* bare amorphous HfO2, reaction HfCl4 → HfCl3* + Cl*, 1.19 nm² cell, gas at 10 Pa: transition-state theory on optB88-vdW//r2SCAN+rVV10 (remark: r2SCAN+rVV10 missed its lab check on sticking probabilities; an unconfirmed saddle; one patch of a glass that a learned potential made; other bonds change too; with estimated vibrations) log10 of the reverse rate constant in s⁻¹ (250 °C) 10.1
* initially clean wurtzite ZnO (10-10) with 4.5 O per nm² replaced by Br at 2 Br per O, surface unit cell of 1.34 nm²: RPBE//r2SCAN+rVV10 (remark: a rebuilt layer, which a real surface needn't reach) shift of the vacuum level from the unmodified surface (against the potential deep in the slab) 0.67 eV